First-principles data

1. oxygen vacancy with incorporated hydrogen near the interface between amorphous ZrO2 and the amorphous Al2O3 beneath it, 1.8 Å into the amorphous ZrO2 from interface 1: DFT-r2SCAN (remark: one site in one model; the passivant doesn't stay bonded at the defect; its depth differs with its charge; the same calculation in HSE06 missed its lab check) Et − Ev (+3/+1), a-ZrO2 2.19 eV
2. a-ZrO2/a-SiO2 interface with a nearby oxygen vacancy, 5.6 Å into the amorphous SiO2 from interface 2, at a site bonded to 2 Si: TASK (remark: one site in one model; includes a wider rearrangement of the stack; not converged with the cell's size; the same calculation in HSE06 missed its lab check) Et − Ev (+2/0), a-ZrO2 2.38 eV